Calculated properties

formula  space group  functional  remark  enthalpy of formation [eV/atom]  measured
InGa3PSb3  Pmm2  SCAN  doubtful: it includes the strain energy of another functional's geometry  -0.2  -
Ta3Mo3Sb2  R32, #155  HSE  -  -0.2  -
BaSbAs  P3m1, #156  AM05  -  -0.7  -
ZnPt2Si2  C2/m, #12  PET-OMAD-S (machine-learned potential)  -  -0.5  -
ZrSi (zirconium monosilicide)  Pm-3m, #221  WC  -  -0.4  ZrSi (phase not stated): formation enthalpy = -154.81 kJ/mol (298 K)
HfPdCuGe2  I-4m2, #119  N12  -  -0.5  -
arsenopyrite-type RuSbTe  P21/c, #14  WC  doubtful: it includes the strain energy of another functional's geometry  -0.3  -
FeCoNi2  P4/mmm  SCAN  doubtful: it includes the strain energy of another functional's geometry  -0.1  -
Ag3AuSn2  P-3m1  r²SCAN  -  0.1  -
Na5CuO4  C2/m, #12  RPA@r2SCAN  -  -1.3  -
Fe5CoTe6  R-3, #148  HSE  -  -0.2  -
AlPS2TeSe  P1, #1  r²SCAN  -  -0.5  -
Ti2PdNi3Al2  P-4m2, #115  SCAN+rVV10  -  -0.7  -
Ba2BN2I  R-3m, #166  GGA-PBEsol  -  -1.4  -
ZrNbCN  P4/mmm  BEEF-vdW  -  -1.1  -
Bi2GeO5  Cmc21, #36  r2SCAN+D3(BJ)  doubtful: it includes the strain energy of another functional's geometry  -1.6  -